Mo(110) with 3.6 I/nm² on the terrace, etch step *MoI + *I → MoI2(g) (the Mo is an adatom, and takes I from the terrace), 1.12 nm² supercell / rev-vdW-DF2//r²SCAN+rVV10 (remark: not checked against measurements) / energy of reaction forming the adsorbed product, lowest-energy structure found: -0.16 eV
clean ruthenium (0001) surface, reaction Ru(tmm)(CO)3 → C7H5O3Ru* + H* (by C-H scission; Ru(tmm)(CO)3 = tricarbonyl(trimethylenemethane)ruthenium), surface cell area 1.01 nm² / rev-vdW-DF2//r²SCAN+rVV10 (remark: not checked against measurements) / reaction energy to the adsorbed products, relative to the separated reactants: -3.60 eV